Simulation summary

amorphous In-Ga oxide (In:Ga = 1:1), O atom (bonded to 1 In and 2 Ga; 3.87 Å from the defect) at an O vacancy holding one H (charge +1; as H on metal; the missing O was bonded to 3 In; nearest metals In at 2.0 Å, In at 2.1 Å, In at 2.5 Å, Ga at 3.2 Å and In at 3.5 Å) by r2SCAN (remark: such values missed their lab check; a learned potential made the glass) -> ¹⁷O NMR quadrupolar coupling parameter C_Q 4.12 MHz, quadrupolar asymmetry 0.45